DFT results

With HSE06 ΔSCF, we obtain for a Si atom (bonded to 1 H at 1.60 Å and 3 Si at 2.32 to 2.35 Å; bonded to the added H; 6.2 Å into the Si from the interface) at interstitial H (charge +1; 7.0 Å into the Si from the interface) in a stack of Si(001) with an overlayer of SiO2 (remark: atoms' shifts narrowly missed their lab check; one small model of the interface; the frozen core made Si's shifts 12% too large in test molecules) a Si 2p CLS vs. the same atom with the defect absent of 1.11 eV.
Calculations on a Si atom (bonded to 4 C at 1.84 to 1.92 Å; bonded to the added C; 5.7 Å into the 4H-SiC from the interface at the Si face (0001) of 4H-SiC) at interstitial C (charge +2; 6.8 Å into the 4H-SiC from the interface at the Si face (0001) of 4H-SiC) in a stack of SiO2/4H-SiC stack with (0001) and (000-1) interfaces with HSE06 ΔSCF (remark: atoms' shifts narrowly missed their lab check; one small model of the interface; the frozen core made Si's shifts 12% too large in test molecules) yield a ΔEB(Si 2p) relative to the mean EB inside the 4H-SiC without the defect of 1.38 eV.